Computed values

diamond cubic Si (Fd-3m, #227), complex of gold on a lattice site and an interstitial vanadium atom, charge -1, spin 3/2, about C3v symmetry, nucleus: Au with 4 Si at 2.31 to 2.46 Å and 1 V at 2.61 Å, part of the defect, 2.61 Å from the atom with the most spin | PBEsol on HSE06 geometries (remark: sensitive to the k-mesh) | net spin on the atom (in its Voronoi cell) -0.002 electrons
am-HfO2 with a surface F concentration of 6.7 at./nm², surface O atom (bonded to 3 Hf, and to Ga of the adsorbate; 3.2 Å below the adsorbate-free surface's top heavy atom) beside intact adsorbed GaMe3, coverage 0.84 per nm² | r2SCAN ΔSCF on r2SCAN+rVV10 geometries (remark: its lab check passed, but had no case like this; one small patch, and a learned potential made the glass; the surface is metastable, as it has a lower form) | core-level O 1s binding energy (from the vacuum level of the adsorbate-free surface, calibrated to one measured line) 536.27 eV | core-level O 1s binding-energy shift (relative to the substrate's own line) 0.64 eV | initial-state part of the O 1s shift (relative to the substrate's own line) 0.64 eV | final-state (screening) part of the O 1s shift (relative to the substrate's own line) 0.00 eV
α-cristobalite SiO2(101) surface with 4.9 single silanol groups per nm², band of the Si-Cl stretch of Cl bonded to Si (one mode per cell) at the reacting site after the step O-SiMe3* + SiH2Cl2 → O-SiH2Cl* + SiMe3Cl (earlier: SiMe3(NMe2) binds at O-H and loses NMe2 as HNMe2), 1.6 nm² cell | PBEsol (remark: not checked against measurements; the product may have lower forms; rough, from few k-points) | infrared intensity (per cell, summed over both in-plane directions) 120 km/mol
gas-phase dissociative electron attachment e⁻ + PtF(acac) → Pt(acac) + F⁻, acac: acetylacetonato | B2GP-PLYP-D3(BJ)//ωB97X-D3(BJ) (remark: not checked against measurements) | thermochemical threshold energy at 0 K 1.05 eV
cleavage reaction N2H4(a) → 2 NH2(a) on the C2H5-covered Ru(10-15) facet (5.9 C2H5 per square nanometre), 1.35 nm² cell | harmonic transition-state theory on optB88-vdW//rev-vdW-DF2 (remark: the same calculation in rev-vdW-DF2 missed its lab check on clean surfaces' barriers; the layer has a lower arrangement that the search missed; the layer rearranges into a higher form than its reference, and a lower one may exist; the search may have missed a lower arrangement of the layer; any barrier to entering the layer is left out) | log10 of the reaction probability per collision from the gas (300 °C, if the layer doesn't block it) -0.2
amorphous In-Ga oxide (In:Ga = 1:5), O atom (bonded to 1 In and 2 Ga; 2.92 Å from the defect) at an O vacancy holding one H (charge -1; as H on metal; the missing O was bonded to 1 In and 2 Ga; nearest metals In at 1.9 Å, Ga at 2.0 Å, Ga at 2.8 Å, Ga at 3.5 Å and Ga at 3.6 Å) | HSE06 on r2SCAN geometries (remark: such values missed their lab check; a learned potential made the glass; it may ionize in a larger cell; metals trap two of the electrons, and in HSE06 such forms are almost never as stable as charge +1) | quadrupole coupling C_Q of ¹⁷O 5.12 MHz
aqueous conversion of [Nb(O2)3(H2O)2]⁻ (roughly dodecahedral, singlet, ligand bound by 6 O) to [Nb(O2)3(H2O)]⁻ (capped octahedral, singlet, ligand bound by 6 O), balanced by liquid water; ligand, in any protonation state: peroxide | LC-ωPBE-D3(BJ)/SMD//B3LYP-D4 with no outer waters (remark: not checked against measurements) | standard Gibbs energy change at 25 °C -11.3 kJ/mol
Pt at the Mo(110)/TiN(111) coincidence interface with Ti-terminated TiN, substituting on the most compressed Mo site, one solute atom per 0.98 nm², matched at 14:13 surface cells, rotated by 0.8°, TiN strained by 0.2% and -2.7% | r2SCAN (remark: not checked against measurements; an idealized interface, with no sites tried inside the TiN) | segregation energy from a substitutional site in bulk Mo (negative if bound) -0.04 eV
unsupported 6-cation-layer (111) slab cleaved from ferroelectric o-Hf0.5Zr0.5O2 (Pca21), polar axis c, Hf and Zr in alternate planes, 1×2 cell, with 2 × (OH⁻ added on the positive face and H⁺ added on the negative face), doped with 1 Si for Hf per 91 Å² cell, dopants in the outermost cation layer at the polarization's negative face | PBEsol on r2SCAN+rVV10 geometries (remark: not checked against measurements) | solution energy (taking up α-cristobalite and giving off monoclinic HfO2) 0.669 eV per Si
clean (010) surface of β-Ga2O3, reacted SiH3(NiPr2) (split into C6H16NSi (on Ga and O) and H (on Ga)), coverage 0.73 per nm² | r2SCAN on r2SCAN+rVV10 geometries (remark: the surface is metastable, as it has a lower form; other products may be lower) | shift of the vacuum level by the adsorbate (relative to the adsorbate-free surface) -1.01 eV
Si diffusion along the Σ19 (116)[1-10] symmetric tilt grain boundary in bcc Mo | PBEsol (remark: the same calculation in r2SCAN missed its lab check) | energy of the substitutional Si above the most stable state of Si there 0.00 eV | energy of the pair of substitutional Si and a vacancy on Mo sites above the most stable state of Si there 0.77 eV | energy of the Si interstitial or interstitialcy above the most stable state of Si there 0.31 eV
diamond-cubic Ge (Fd-3m, #227), sulfur–tin defect pair (S_Ge–Sn_Ge), in its lowest form at each charge | HSE06 | transition level above the valence band top at a hydrostatic volume change of -1.5% (+1/0) 0.486 eV | transition level above the valence band top at a hydrostatic volume change of +1.5% (+1/0) 0.525 eV | transition level above the valence band top at +2% biaxial strain in the (001) plane in the most favourable orientation (+1/0) 0.331 eV | transition level above the valence band top at -1% strain under uniaxial stress along [110] in the most favourable orientation (+1/0) 0.406 eV | transition level above the valence band top at +1% strain under uniaxial stress along [110] in the most favourable orientation (+1/0) 0.436 eV
monolayer MoS2, one impact of a neutral 50 eV Ar atom, incident at 55° from the normal, on a line that passes 1.18 Å from S at the top and 1.53 Å from S at the top, slab at 0 K, depths below the host's highest atom, negative above it | r2SCAN molecular dynamics (remark: one trajectory, not a mean) | kinetic energy of the slab (at 26.5 fs) 2.24 eV | kinetic energy of the slab (at 27.5 fs) 3.12 eV | kinetic energy of the slab (at 41.7 fs) 4.20 eV | kinetic energy of the slab (at 58.2 fs) 9.50 eV | kinetic energy of the slab (at 80 fs) 9.05 eV | kinetic energy of the slab (at 96 fs) 6.85 eV
α-Al2O3 (R-3c, #167), zirconium–hydrogen defect pair (Zr_Al–H_i), charge -2, spin 1, about C3 symmetry, nucleus: Al with 6 O at 1.84 to 1.98 Å, 4.77 Å from the atom with the most spin, mean of 3 alike | HSE06 (remark: the isotropic part lacks core polarization) | isotropic ²⁷Al hyperfine coupling a 4.77 MHz | axial ²⁷Al hyperfine coupling b (A∥ = a + 2b) 0.28 MHz
NO on Rh(100) | RPBE//rev-vdW-DF2 (remark: the same calculation in rev-vdW-DF2 missed its lab check) | adsorption energy (negative if bound) -2.16 eV | formation energy (against NH3(g), H2O(g) and H2(g)) 1.94 eV
amorphous In-Ga-Zn oxide (In:Ga:Zn = 2:3:1), nearest metal to an H on metal at an O vacancy holding two H (charge 0) | LAK on r2SCAN geometries (remark: such values missed their lab check; a learned potential made the glass; some sites include a lasting rearrangement of the glass) | size of the quadrupole coupling C_Q of ⁷¹Ga (mean over 9 sites where that is Ga) 18.7 MHz | size of the quadrupole coupling C_Q of ⁷¹Ga (lowest of 9 sites where that is Ga) 7.0 MHz | size of the quadrupole coupling C_Q of ⁷¹Ga (highest of 9 sites where that is Ga) 29.2 MHz | scatter (1σ) of the size of the quadrupole coupling C_Q of ⁷¹Ga (over 9 sites where that is Ga) 6.8 MHz
gas-phase dissociation SbH(iPr)2⁺ → Sb(iPr)2⁺ + H | ωB97M-V//ωB97X-D3(BJ) (remark: not checked against measurements) | dissociation energy at 0 K 2.12 eV
Ge4Se3S (P-1), Mo on Ge's site, an ordered alloy, on the 2i site with 1 S + 2 Se neighbours at a mean 2.53 Å | r2SCAN+rVV10 | Bader charge of the Mo atom (defect charge +1) 1.16 e | Bader charge of the Mo atom (defect charge 0) 0.98 e | Bader charge of the Mo atom (defect charge -1) 0.83 e | Bader charge of the Mo atom (defect charge -2) 0.70 e
alpha-quartz GeO2, phosphorus–vacancy defect pair (P_Ge–Vac_Ge), charge -1, C1 symmetry, local vibrational mode: the 2nd highest of 6 found about its light atoms, mainly a stretch of O-P | RPBE at r2SCAN's lattice (remark: its lab check passed, but had no case like this; further local modes may be missing; may lie within the host's longitudinal optical band) | harmonic wavenumber 942 cm-1
diffusion of the pair of substitutional Fe and a vacancy on Ti sites along the Σ3 (112)[1-10] symmetric tilt grain boundary in rock-salt TiN | PBEsol (remark: not checked against measurements) | migration barrier (along [1-10]) 2.75 eV | migration barrier (along [11-1]) 4.38 eV | migration barrier in the easiest direction minus the bulk's -0.41 eV | migration barrier in the easiest direction minus the bulk's, plus the segregation energy -2.30 eV
O diffusion along the metastable form of the coincidence interface of Mo(110) with two sheets of graphene, matched at 16:22 surface cells, rotated by 6.2°, graphene strained by -0.1% and -2.6% | rev-vdW-DF2 (remark: the same calculation in r2SCAN missed its lab check; an idealized interface; some host atoms leave their sites in the lowest form; the clean interface may be only metastable) | activation energy including any defect formation (along [-111]) 1.77 eV | activation energy including any defect formation (along [1-12]) 1.77 eV
TiSi2 (titanium silicide) (Cmcm, #63), free-standing [001] nanowire (d = 0.78 nm), 12 atoms per repeat, as Ti4Si8 | PBEsol on rescaled r2SCAN geometries (remark: this method missed its lab check on elements' work functions) | work function 4.05 eV
Al/Ta co-doped orthorhombic Pbcn HfO2 with 6.25% Al and 6.25% Ta on the cation sites, clamped to the polar phase's (001) plane at 0% biaxial strain, in its own lowest orientation, one quasi-random Hf28Al2Ta2O64 cell | r2SCAN+rVV10 | volume per cation site 36.27 Å³ | mean in-plane stress (positive if tensile) 6.6 GPa
3C-SiC (F-43m), Mg on Si's site, 3C polytype, charge -1, spin 1/2, about C3v symmetry, nucleus: Si with 4 C at 1.82 to 1.90 Å, 3.78 Å from the atom with the most spin, mean of 6 alike | PBEsol on HSE06 geometries (remark: the isotropic part lacks core polarization) | isotropic ²⁹Si hyperfine coupling a 2.51 MHz | axial ²⁹Si hyperfine coupling b (A∥ = a + 2b) -0.16 MHz
InP (indium phosphide) (F-43m, #216), Cu_i at the P core of the perfect 60° dislocation, Burgers vector 1/2⟨110⟩, line along ⟨110⟩, glide plane (111), core structure: glide set, with a 5/7 ring and a single period, one defect per 16.7 Å of line | dielectric-dependent r2SCAN hybrid on r2SCAN geometries (remark: the same calculation in r2SCAN missed its lab check in Si; includes the potential of a charged line, which depends on the cell) | binding energy to the dislocation (positive if they attract, charge +1) 1.47 eV
initially bare monoclinic ZrO2(-111), then modified (O replaced by 2 Br: 6.8 per nm²), recoil ejection of ZrBr3 from the surface, kick along the outward normal to the group ZrBr3 as a whole, which has 3 Zr-Br bonds to the surface and whose Zr lies 2.12 Å below the highest atom, 1.33 nm² cell at 0 K, one trajectory after a recoil of 2.348 eV | r2SCAN molecular dynamics (remark: may be off, as the trajectory didn't conserve energy well) | angle of its flight from the normal (as the ZrBr4 comes clear) 53 degrees | kinetic energy of its lateral motion (as the ZrBr4 comes clear) 0.32 eV | kinetic energy of its rotation and vibration (as the ZrBr4 comes clear) 0.19 eV | kinetic energy of the slab (as the ZrBr4 comes clear) 0.99 eV | largest displacement in the slab (as the ZrBr4 comes clear) 1.38 Å
Ta(NtBu)(NEt2)3 adsorbed on bare GaN(10-10), coverage 0.55 per nm², intact | r2SCAN+rVV10 in VASP (remark: not checked against measurements; partly dissociated, with a bond stretched by over 18%) | adsorption energy (negative if bound) -3.73 eV
InGaZnO4 (indium gallium zinc oxide) (P2/m, #10), tin–fluorine defect pair (Sn_Ga–F_i), with its cations ordered, net spin 1 μB at charge +1 and 0 μB at charge 0 | r2SCAN (remark: one charge would lose its carrier to a band; such energies were too low in their lab check) | vertical emission energy if radiative (electron capture at charge +1) 0.46 eV | vertical photoionization energy (hole release from charge +1) 1.34 eV
Si vacancy with 4 added H atoms near the HfO2/Si(001) interface, 3.1 Å into the Si from interface 1, the upper (001) face of Si against HfO2 | HSE06 (remark: one site in one model; its depth differs with its charge; this method missed its lab check) | transition level above valence band of Si (+2/+1) 0.25 eV | transition level above valence band of Si (+1/0) 0.50 eV
amorphous Ga-Zn oxide (Ga:Zn = 1:2), O atom (bonded to 2 Ga and 1 Zn; 3.25 Å from the defect) at interstitial H (charge -1; as a hydroxyl; nearest metals Zn at 2.5 Å, Ga at 2.5 Å, Zn at 2.6 Å, Ga at 2.7 Å and Zn at 2.8 Å) | HSE06 on r2SCAN geometries (remark: such values missed their lab check; a learned potential made the glass; it may ionize in a larger cell; metals trap two of the electrons, and in HSE06 such forms are almost never as stable as charge +1) | quadrupole coupling C_Q of ¹⁷O 4.40 MHz
monoclinic (P21/c) Hf0.5Zr0.5O2 with Y on 6.25% of the cation sites and H on 3.12% of the anion sites, stress-free, one quasi-random Hf15Zr15Y2O62H2 cell | PBEsol (remark: not checked against measurements) | mean optical permittivity 5.08